With r2SCAN ΔSCF on r2SCAN+rVV10 geometries, we obtain for a surface Mo atom (bonded to O, H and 10 Mo; 1.2 Å below the adsorbate-free surface's top heavy atom; one of 2 alike) beside adsorbed atomic H on O-covered Mo(110) (0.50 ML, threefold sites, 2×1) (adsorption density 0.89 nm⁻²) an E_B(Mo 3d5/2) (E_F = 0, calibrated to one experimental line) of 228.06 eV, a molybdenum 3d5/2 core-electron binding energy shift (ΔCEBE) from the same level in the substrate of 0.16 eV, a Mo 3d5/2 XPS shift due to initial-state effects, measured from the substrate's own peak of 0.28 eV and a final-state relaxation term in BE(Mo 3d5/2) − BE(substrate Mo 3d5/2) of -0.12 eV.